DFT results

1. Al4Cu5Ta [P4/mmm]: PET-OMat-S (machine-learned potential) formation energy from the elements -0.16 eV/atom
2. Ag2AuTi [I4/mmm]: HSE06 (remark: doubtful: it relaxed to a cell whose proportions differ from the given one's by over 8%) formation energy from the elements -0.09 eV/atom
3. ordered Rb0.75K0.25CuO [Imm2]: PBEsol formation energy from the elements -0.95 eV/atom
4. Pt2LaSrP2 [P-3m1]: PBEsol formation energy from the elements -1.28 eV/atom
5. Lu2PtAg [P4/mmm]: HSE06 (remark: doubtful: it includes the strain energy of another functional's geometry) formation energy from the elements -0.87 eV/atom
6. LaAgTe2 [P212121]: N12 formation energy from the elements -0.92 eV/atom
7. ordered In0.75Ga0.25As0.75P0.25 [R3m]: PET-OMat-S (machine-learned potential) formation energy from the elements -0.22 eV/atom
8. Au4Pd2Ba [I4/mmm]: r²SCAN formation energy from the elements -0.42 eV/atom